Simulation summary

formula, case, functional, remark, mixing energy relative to isostructural ZnTiO2Cl2 and HgTiO2Cl2 sheets [meV/atom]
ZnHgTi2O4Cl4, two-dimensional structure, MACE-MPA-0 (machine-learned potential), doubtful: the cell and its end members may not have kept one structure, 1.644